Computed values

Crystal	Symmetry	Functional	E_form [eV per atom]	experimental value
Rb3NdTm2O6	C2/m	r²SCAN	-2.94	-
CaMn4O8	C2/m	r2SCAN+U	-2.17	-
C12H8N6	P21/c	r2SCAN+rVV10	0.16	-
Ca2Ni6SiP	R-3m	r²SCAN	-0.46	-
C17H13ClN4O	P-1	r2SCAN+rVV10	-0.04	-
ErCoSi2	Cmcm	r²SCAN	-0.76	-
CsHgF6	C2/m	r²SCAN	-1.43	-
CuTiS3	Pnma	r²SCAN	-0.94	-
SrEuAg2Sb2	P-3m1	r2SCAN+rVV10	-0.86	-
C10H20N4O6	P21/c	r2SCAN+rVV10	-0.46	-
SrRh3Sn2	P6/mmm	r²SCAN	-0.60	-
K2FePu3O12	C2/m	r2SCAN+U	-2.34	-
CaNi3P2	C2/m	r²SCAN	-0.80	-
Bi2(SO4)3	C2/c	r²SCAN	-1.44	Bi2(SO4)3 (phase not stated): formation enthalpy = -607.1 kcal/mol, or -1.549 eV/atom (298 K)
Pt8Ge	I4/mmm	r²SCAN	-0.09	-
TlPuCl4	C2/c	r2SCAN+rVV10	-2.03	-
AcPtBr	P-3m1	r2SCAN+rVV10	-1.65	-
Na5Al(PO4)2F2	P-3	r²SCAN	-2.72	-
Na16Ba6N	Im-3m	r²SCAN	-0.08	-
YPdAl	Pbcm	r²SCAN	-0.88	-
Ag3CuI4	I-42m	r2SCAN+rVV10	-0.22	-
Mg30FeAlO32	P4/mmm	r2SCAN+U	-2.97	-
BaZn	Pm-3m	r²SCAN	-0.16	-
FeNiCuGe2	Pmma	r²SCAN	-0.09	-